Simulation summary

Within DFT (PBE), Pb3CdSe4 (C2/m) (+1.5% biaxial strain in the (100) plane) (remark: doubtful) is found to have a harmonic mean of the directional hole effective masses of 0.241 m_0.